amorphous MoO3 with 4.1 OH/nm² (model of the native oxide on Mo), reaction O-H* + HfCl4 → O-HfCl3* + HCl at a full inhibitor layer of 3-hexyne (bound by hexyne + H* → C6H11*; 2.7 per nm²), less one molecule per cell,, 1.46 nm² supercell / optB88-vdW//r2SCAN+rVV10 (remark: not checked against measurements; a surface atom is drawn up, over an unknown barrier; from a constrained structure, not a true saddle; one patch of a glass that a learned potential made; the products lie above the transition state) / transition-state level, with the zero of energy at the separated reactants: -0.83 eV / TS energy on the inhibited surface relative to that on the uninhibited surface, each at its best site: -0.17 eV
the gas-phase dissociative ionization e⁻ + Co(SiCl3)(CO) → Co(SiCl3)⁺ (rearranged) + CO + 2 e⁻ / r2SCAN-D4//ωB97X-D3(BJ) (remark: not checked against measurements; a ground state's spin is unsure) / thermochemical reaction threshold ΔE(0 K): 9.63 eV